Simulation summary

r2SCAN gives Ru$_2$ZnO$_5$ (Pmn2$_1$, #31) a volumetric mass density of 6.69 g/cm³, an energy relative to competing phases of 23 meV atom⁻¹, a cohesive energy of 4.81 eV per atom and a density of states at the Fermi energy of 0.29 per eV per atom.
r2SCAN predicts that the (101) surface of chalcopyrite silver aluminum telluride has a surface energy γ of 0.3 J/m2.
r2SCAN predicts that Zn$_2$Lu$_2$O$_5$ (C2/c, #15) has a volumetric mass density of 7.89 g/cm³ and a cohesive energy of 5.63 eV per atom.
r2SCAN+U gives Ti$_5$Cr$_4$Si$_3$O$_{20}$ (P1, #1) a G-modulus of 84 GPa and an E-modulus of 214 GPa.
r2SCAN+rVV10 predicts that BaSr2Pb2Sn4 (C2/m) has a volumetric mass density of 6.51 g/cm³, an energy relative to competing phases of 28 meV atom⁻¹, a cohesive energy of 3.52 eV per atom and a density of states at the Fermi energy of 0.06 per eV per atom.
r2SCAN predicts that CuBa$_2$Te$_3$ (P-4m2, #115) has a cell volume per atom of 37 A^3/atom.
r2SCAN predicts that Mo$_{13}$V$_6$N$_{20}$ (P-31m, #162) has a net spin moment of 0.0 μB/atom.
r2SCAN gives Sr$_5$C$_2$Te (P2/c, #13) a cell volume per atom of 39 A^3/atom.